solid C2H4Cl6Ge2 (SMILES [Cl][Ge]([Cl])([Cl])[CH2][CH2][Ge]([Cl])([Cl])[Cl]), molecular crystal, space group P21/c, 2 formula units per primitive cell, hypothetical packing copied from the Si analogue by r2SCAN+rVV10//rev-vdW-DF2 (remark: the same calculation in rev-vdW-DF2 missed its lab check on differences between like compounds) => static sublimation energy (no vibrations) 93.5 kJ/mol, sublimation enthalpy at 298 K 88.9 kJ/mol
solid Cu(C7H10)(C5F7O2) (C7H10 has SMILES C=C(C)C#CCC, C5F7O2 has SMILES O=C(C(F)=C([O-])C(F)(F)F)C(F)(F)F), molecular crystal, space group P21/c, 4 formula units per primitive cell by r2SCAN+rVV10//rev-vdW-DF2 (remark: the same calculation in rev-vdW-DF2 missed its lab check on differences between like compounds) => static sublimation energy (no vibrations) 127.4 kJ/mol, sublimation enthalpy at 298 K 122.4 kJ/mol
sublimation Sn2(OiPr)2Cl2(s) → Sn2(OiPr)2Cl2(g), 2 formula units per primitive cell of the P21/c molecular crystal by rev-vdW-DF2 (remark: this method missed its lab check on differences between like compounds; the molecule's bonding changes as it leaves the crystal; this functional's sublimation energies depend on the pseudopotentials) => static sublimation energy (no vibrations) 140.5 kJ/mol, sublimation enthalpy at 298 K 135.9 kJ/mol, energy to separate the crystal into unrelaxed molecules 167.7 kJ/mol, energy change of a free molecule on relaxing from its shape in the crystal -27.2 kJ/mol
solid Sn(C4H10Se)2Cl4 (C4H10Se has SMILES CC[Se]CC), molecular crystal, space group P21/c, 2 formula units per primitive cell by rev-vdW-DF2 (remark: this method missed its lab check on differences between like compounds; this functional's sublimation energies depend on the pseudopotentials) => static sublimation energy (no vibrations) 161.9 kJ/mol, sublimation enthalpy at 298 K 157.7 kJ/mol, energy to separate the crystal into unrelaxed molecules 173.1 kJ/mol, energy change of a free molecule on relaxing from its shape in the crystal -11.2 kJ/mol
solid Ru(C10H18N2P)2(nbd) (C10H18N2P has SMILES CC(C)(C)c1n[n-]c(C(C)(C)C)p1), molecular crystal, space group P-1, 2 formula units per primitive cell, an ordered model of a disordered crystal by rev-vdW-DF2 (remark: this method missed its lab check on differences between like compounds; this functional's sublimation energies depend on the pseudopotentials) => static sublimation energy (no vibrations) 156.5 kJ/mol, sublimation enthalpy at 298 K (estimated as the static energy minus 2RT) 151.5 kJ/mol, energy to separate the crystal into unrelaxed molecules 165.2 kJ/mol, energy change of a free molecule on relaxing from its shape in the crystal -8.7 kJ/mol
solid Ir(hfac)(C2H4)2, molecular crystal, space group Pnma, 4 formula units per primitive cell, hypothetical packing copied from the Rh analogue by r2SCAN+rVV10//rev-vdW-DF2 (remark: the same calculation in rev-vdW-DF2 missed its lab check on differences between like compounds) => static sublimation energy (no vibrations) 110.2 kJ/mol, sublimation enthalpy at 298 K (estimated as the static energy minus 2RT) 105.2 kJ/mol
sublimation Al2(OSiMe3)2H4(s) → Al2(OSiMe3)2H4(g), 2 formula units per primitive cell of the C2/c molecular crystal by rev-vdW-DF2 (remark: this method missed its lab check on differences between like compounds; this functional's sublimation energies depend on the pseudopotentials) => static sublimation energy (no vibrations) 118.3 kJ/mol, sublimation enthalpy at 298 K (estimated as the static energy minus 2RT) 113.3 kJ/mol, energy to separate the crystal into unrelaxed molecules 173.8 kJ/mol, energy change of a free molecule on relaxing from its shape in the crystal -55.5 kJ/mol
solid Al(C11H24N3)3 (C11H24N3 has SMILES CCN(CC)C(=NC(C)C)[N-]C(C)C), hypothetical molecular crystal built by substitution into the In analogue's structure, C2/c, 2 f.u. per primitive cell by r2SCAN-D4//rev-vdW-DF2 (remark: the same calculation in rev-vdW-DF2 missed its lab check on differences between like compounds) => static sublimation energy (no vibrations) 138.3 kJ/mol, sublimation enthalpy at 298 K (estimated as the static energy minus 2RT) 133.3 kJ/mol, D4 dispersion part of the static sublimation energy 109.0 kJ/mol
solid Ti(C5H4Me)2Cl2, molecular crystal, space group Pnma, 4 formula units per primitive cell, hypothetical packing copied from the Hf analogue by r2SCAN+rVV10//rev-vdW-DF2 (remark: the same calculation in rev-vdW-DF2 missed its lab check on differences between like compounds) => static sublimation energy (no vibrations) 130.7 kJ/mol, sublimation enthalpy at 298 K (estimated as the static energy minus 2RT) 125.7 kJ/mol
sublimation 1/2 In2(CH2SiMe3)4(OiPr)2(s) → InC11H29OSi2(g) (CH2SiMe3 has SMILES C[Si](C)(C)[CH2-]), 2 formula units per primitive cell of the P-1 molecular crystal by r2SCAN-D4//rev-vdW-DF2 (remark: the same calculation in rev-vdW-DF2 missed its lab check on differences between like compounds) => static sublimation energy (no vibrations) 176.4 kJ/mol, sublimation enthalpy at 298 K (estimated as the static energy minus 2RT) 171.5 kJ/mol
crystalline Zr(BH4)4, crystal of discrete molecules packed in P-43m, 1 f.u. in the primitive cell by r2SCAN-D4//rev-vdW-DF2 (remark: the same calculation in rev-vdW-DF2 missed its lab check on differences between like compounds; the crystal has an imaginary mode) => static sublimation energy (no vibrations) 45.1 kJ/mol, sublimation enthalpy at 298 K 40.9 kJ/mol, D4 dispersion part of the static sublimation energy 32.7 kJ/mol
sublimation Ti2(C6H12O2)2(dmae)4(s) → Ti2(C6H12O2)2(dmae)4(g) (C6H12O2 has SMILES CC(C)([O-])C(C)(C)[O-]), crystal of discrete molecules packed in P-1, 1 f.u. in the primitive cell by r2SCAN+rVV10//rev-vdW-DF2 (remark: the same calculation in rev-vdW-DF2 missed its lab check on differences between like compounds) => static sublimation energy (no vibrations) 190.4 kJ/mol, sublimation enthalpy at 298 K (estimated as the static energy minus 2RT) 185.4 kJ/mol
solid Sn(C6H12NS2)2(C4H9)2 (C6H12NS2 has SMILES CCCCN(C)C(=S)[S-], C4H9 has SMILES [CH2-]CCC), 2 formula units per primitive cell of the C2/c molecular crystal by r2SCAN+rVV10//rev-vdW-DF2 (remark: the same calculation in rev-vdW-DF2 missed its lab check on differences between like compounds) => static sublimation energy (no vibrations) 191.7 kJ/mol, sublimation enthalpy at 298 K 188.8 kJ/mol
solid Nb(C8H5F3NO)(OiPr)4 (C8H5F3NO has SMILES [O-]C(=Cc1ccccn1)C(F)(F)F), molecular crystal, space group P21/c, 4 formula units per primitive cell by r2SCAN-D4//rev-vdW-DF2 (remark: the same calculation in rev-vdW-DF2 missed its lab check on differences between like compounds) => static sublimation energy (no vibrations) 124.0 kJ/mol, sublimation enthalpy at 298 K (estimated as the static energy minus 2RT) 119.0 kJ/mol, D4 dispersion part of the static sublimation energy 82.4 kJ/mol
vaporization of 1/2 Al2Br6(s) as AlBr3(g), 2 formula units per primitive cell of the P21/c molecular crystal by r2SCAN-D4//rev-vdW-DF2 (remark: the same calculation in rev-vdW-DF2 missed its lab check on differences between like compounds) => static sublimation energy (no vibrations) 100.1 kJ/mol, sublimation enthalpy at 298 K 95.3 kJ/mol
sublimation 1/3 Cu3(C5H7N2)3(s) → CuC5H7N2(g) (C5H7N2 has SMILES Cc1cc(C)[n-]n1), 2 formula units per primitive cell of the P-1 molecular crystal by r2SCAN+rVV10//rev-vdW-DF2 (remark: the same calculation in rev-vdW-DF2 missed its lab check on differences between like compounds) => static sublimation energy (no vibrations) 367.6 kJ/mol, sublimation enthalpy at 298 K (estimated as the static energy minus 2RT) 362.7 kJ/mol